formula; space group; system; theory; remark; Si 2p binding energy shift with respect to the pristine bulk [eV]
beta-Si₃N₄; P6₃/m; native N interstitial, charge -1, on the N site with 3 Si at 1.73 to 1.74 Å, atom: Si with 5 N at 1.74 to 1.84 Å, 1.8 Å from the defect; HSE06 ΔSCF on r2SCAN geometries; "such values missed their lab check; the frozen core may make Si's shifts 10 to 20% too large"; -0.84